Calculated properties

With r2SCAN, we obtain for SrTeF6 [C2/m] (remark: doubtful) a hole mass (harmonic mean over directions) of 1.265 m_e.